{"compound": "ordered In0.5Ga0.5P", "space_group": "#156", "system": "neutral Ga vacancy, 36-atom supercell", "method": "DFT (r2SCAN)", "total magnetic moment per cell [Bohr magnetons]": 1.066, "largest on-site spin moment [Bohr magnetons]": 0.121}
{"compound": "Mg2H2O3", "space_group": "#164", "system": "two-dimensional structure, 2-layer-thick film", "method": "CHGNet 0.3.0+D3(BJ) (machine-learned potential)", "cleavage energy [J/m^2]": 0.34}
{"compound": "TaNb2AsP2", "space_group": "Cm", "method": "DFT (PBEsol)", "density ρ [g cm⁻³]": 8.690, "average distance from each atom to its closest neighbor [Å]": 2.526, "lattice parameter along the a axis [Å]": 11.86, "cell parameter along the b axis [Å]": 3.353, "length of lattice vector c [Å]": 10.09, "cell angle beta (conventional cell) [deg]": 106.4}
{"compound": "ordered In0.5Al0.5P0.5As0.5 (11-20)", "space_group": "#156", "system": "film thickness 10.3 Å", "method": "DFT (LDA)", "remark": "doubtful: it includes the strain energy of another functional's geometry", "surface energy γ [J/m^2]": 0.65}
{"compound": "Ag2Al3", "space_group": "P-3m1", "method": "EAM (force field)", "volume [Å3/atom]": 19.3}
{"compound": "Hg2Zn3S4Se", "space_group": "Imm2", "system": "(010) surface, 5.9 Å film", "method": "r2SCAN+D4", "remark": "doubtful: it includes the strain energy of another functional's geometry", "surface energy γ [J/m^2]": 0.52}
{"compound": "CdHg2Zn3Se6", "space_group": "Cm", "method": "Stillinger-Weber (force field)", "volume [Å3/atom]": 25.2}
{"compound": "Ti3N2O3", "space_group": "#63", "system": "neutral O vacancy (3-fold site), pure-element reservoirs, 48-atom supercell", "method": "SevenNet-0+D3(BJ) (machine-learned potential)", "E_form [eV]": 5.00}
{"compound": "ordered MgTe0.75Se0.25", "space_group": "#215", "method": "r2SCAN+D3(BJ)", "remark": "doubtful: it includes the strain energy of another functional's geometry", "enthalpy of mixing ΔH_mix from the F-43m end members MgTe and MgSe [meV/atom]": 13.73}
{"compound": "tetragonal gamma-lithium aluminate (001)", "system": "film thickness 9.4 Å", "method": "DFT (PBEsol)", "surface energy γ [J/m^2]": 1.69}
{"compound": "AuCu3-type YIn3 (111)", "space_group": "#221", "system": "film thickness 5.3 Å", "method": "DFT (r2SCAN)", "surface energy γ [J/m^2]": 0.80}
{"compound": "ordered Hf0.25Zr0.75O2", "space_group": "#115", "method": "PW91", "computed width of the largest electronic gap close to EF [eV]": 4.038, "computed ε(lowest unoccupied) − ε(highest occupied) [eV]": 4.038}